| compound | case | theory | remark | Rice-Wang change in work of separation per antisite atom, with the antisite atom at its most stable site on either fracture surface (negative = embrittling) [eV] |
|---|---|---|---|---|
| Si on the Ni sublattice at the Σ5 (210)[001] symmetric tilt GB of NiSi₂ with the fluorite structure | 1 antisite/1.30 nm² | RPBE | not checked against measurements; the fracture surfaces are metastable; the cut leaves faces that lie above the crystal's plain ones | -0.65 |